Simulation summary

Within HSE06 hybrid DFT, Cr-doped wurtzite GaN with Cr on 25% of cation sites (no applied stress, one SQS realization with cell contents Ga₃₆Cr₁₂N₄₈) (remark: not checked against measurements; an electronic state is unsure) is found to have a clamped static relative permittivity perpendicular to the c axis of 16.88 and a static dielectric constant parallel to c at constant strain, ε∥^S of 12.13. Within ωB97M-V//ωB97X-D3(BJ), the gas-phase dissociation Zr(NMe2)3(OSiH3) → Zr(NMe2)2(OSiH3) + NMe2 (remark: not checked against measurements) is found to have a dissociation energy at 0 K of 3.80 eV. Within r2SCAN meta-GGA, Mg substituting for B complexed with S substituting for N (MgB–SN) in cubic boron nitride (charge 0, atom: B with 3 N at 1.54 to 1.55 Å and 1 S at 1.78 Å, 1.8 Å from the defect) is found to have a B Bader charge q (ground state) of 2.12 e and a Bader charge difference Δq of B (defective minus pristine crystal) of -0.07 e. An O atom (neighbours Zn at 1.91 Å (which has 3 O), In at 2.14 Å (6 O), In at 2.20 Å (6 O); 2.99 Å from the defect) at an O vacancy holding one H (charge 0; as H on metal; the missing O was bonded to 1 In, 1 Ga and 1 Zn; nearest metals Zn at 1.7 Å, Ga at 1.8 Å, In at 2.3 Å, Zn at 3.4 Å and Zn at 3.5 Å) in amorphous In-Ga-Zn-O (In:Ga:Zn = 5:1:6) was studied in LAK on r²SCAN geometries (remark: a learned potential made the glass; it may ionize in a larger cell; this form is never the stable one in HSE06), where its l = 0 component of the spin population in the atom's PAW augmentation sphere equals 0.006 electrons and its p spin population ρp inside the atom's PAW sphere equals 0.063 electrons. An O atom (bonded to S) of intact adsorbed SO2 on Ru(0001), with a full layer of H in fcc hollows (coverage 0.99 per nm²) was studied in r²SCAN on r²SCAN+rVV10 geometries (remark: a bond of the surface opens), where its ground-state q_Bader(O) equals -1.22 e, its q_Bader(O) with the core hole (hole charge included) equals -0.76 e and its adsorbate Bader electron gain in the core-hole state (overstates charge transfer) equals 0.78. Within r²SCAN ΔSCF on r²SCAN+rVV10 geometries, a Cl atom (bonded to Ge of the surface) of reacted BCl3 (split into BCl2HO (with OH from the slab, with no bond to the surface) and Cl (on Ge)) on Ge(100)-(2×1) with every dimer capped by one OH and one H, the OH groups aligned on one side of the row (coverage 0.78 × 10¹⁴ cm⁻²) (remark: not checked against measurements; other products may be lower) is found to have a Cl 2p3/2 core-level shift (CLS) from the line of Cl bound to B in gas-phase BCl₃ of -3.59 eV, an initial-state component of the Cl 2p3/2 binding energy shift with respect to Cl bound to B in gaseous BCl₃ of -1.01 eV and a screening contribution to the Cl 2p3/2 binding energy shift with respect to Cl bound to B in gaseous BCl₃ of -2.58 eV. Within r2SCAN meta-GGA, yttrium-doped antipolar orthorhombic Pbca HfO₂ with 12.5% of cation sites taken by Y, 3.12% of O sites vacant for charge compensation and dopants filling consecutive adjacent cation planes normal to the polar-phase c axis (no applied stress or strain, modeled with a Hf₂₈Y₄O₆₂ cell) (remark: not checked against measurements) is found to have a computed Eg (counting any defect levels) of 4.54 eV. the gas-phase protolysis Sc(MeCp)3 + CH3OH → Sc(CH3O)(MeCp)2 + MeCpH (MeCpH: 1-methylcyclopentadiene) was studied in transition-state theory with Eckart tunneling on ωB97M-V//ωB97X-D3(BJ) (remark: this method missed its lab check on rates; overstated, as the saddle lies below the reactants), where its log10 of the high-pressure-limit rate constant (cm³ molecule⁻¹ s⁻¹) at 100 °C equals -11.3, its log10 of the high-pressure-limit rate constant (cm³ molecule⁻¹ s⁻¹) at 200 °C equals -12.0, its log10 of the high-pressure-limit rate constant (cm³ molecule⁻¹ s⁻¹) at 300 °C equals -12.4 and its log10 of the high-pressure-limit rate constant (cm³ molecule⁻¹ s⁻¹) at 400 °C equals -12.7.